r²SCAN run on tetragonal MgAg3Al2 in P4/mmm finished: mean Bader effective charge QB of Mg = 1.58 e, mean Bader effective charge QB of Ag = -1.27 e, mean Bader effective charge QB of Al = 1.12 e